monoclinic zirconia (space group P2_1/c), complex of H in an interstitial position and O-site N, charge -1, spin 1/2, on the O site with 3 Zr at a mean 2.09 Å, about C1 symmetry, nucleus: Zr with 7 O at 2.03 to 2.30 Å, 3.97 Å from the atom with the most spin by HSE06 (remark: hardly checked against measurements for such a metal; this charge is never the stable one; much of the isotropic part may be the PAW potential's error; the isotropic part is numerically unsure by about 3 MHz; the orbital term is left out, and may be large; the isotropic part lacks core polarization) → isotropic hyperfine parameter a for zirconium-91 6.01 MHz
HfZrO4 (space group Pc), Cu on Hf's site, polar orthorhombic phase, Hf and Zr in alternate (001) planes, charge +2, spin 3/2, about C1 symmetry, nucleus: Zr with 7 O at 2.02 to 2.27 Å, 4.8 Å from the atom with the most spin by r²SCAN on HSE06 geometries (remark: hardly checked against measurements for such a metal; a lower, rearranged state exists; the isotropic part is numerically unsure by about 3 MHz; the isotropic part lacks core polarization; in a test radical the isotropic part was over 25% off the all-electron value) → isotropic hyperfine parameter a for zirconium-91 4.24 MHz
low quartz (silica), complex of a Si vacancy and Si-site Zr, charge -1, spin 1/2, about C1 symmetry, nucleus: Zr with 6 O at 1.96 to 2.42 Å, part of the defect, 2.42 Å from the atom with the most spin by r²SCAN on HSE06 geometries (remark: the isotropic part is numerically unsure by about 3 MHz; the isotropic part lacks core polarization; in a test radical the isotropic part was over 25% off the all-electron value) → isotropic hyperfine parameter a for zirconium-91 4.21 MHz
alpha-alumina (space group R-3c), Al-site Zr, charge 0, spin 1/2, about C1 symmetry, nucleus: Zr with 6 O at 1.99 to 2.19 Å, part of the defect and with the most spin by r²SCAN on HSE06 geometries (remark: hardly checked against measurements for such a metal; much of the isotropic part may be the PAW potential's error; the isotropic part is numerically unsure by about 3 MHz; the orbital term is left out, and may be large; the isotropic part lacks core polarization; in a test radical the isotropic part was over 25% off the all-electron value) → isotropic hyperfine parameter a for zirconium-91 143 MHz
ZrSiO4 (space group I41/amd), vacancy of O, charge -1, spin 1/2, about Cs symmetry, nucleus: Zr with 7 O at 2.21 to 2.37 Å, with the most spin by DD-PBE0 on HSE06 geometries (remark: hardly checked against measurements for such a metal; much of the isotropic part may be the PAW potential's error; the isotropic part is numerically unsure by about 3 MHz; the orbital term is left out, and may be large; the isotropic part lacks core polarization) → isotropic hyperfine parameter a for zirconium-91 150 MHz
beta-silicon nitride (space group P6_3/m), Si-site Zr, charge -1, spin 1/2, about Cs symmetry, nucleus: Zr with 5 N at 2.02 to 2.70 Å, part of the defect and with the most spin by PBEsol on HSE06 geometries (remark: hardly checked against measurements for such a metal; much of the isotropic part may be the PAW potential's error; the isotropic part is numerically unsure by about 3 MHz; the orbital term is left out, and may be large; the isotropic part lacks core polarization) → isotropic hyperfine parameter a for zirconium-91 25.5 MHz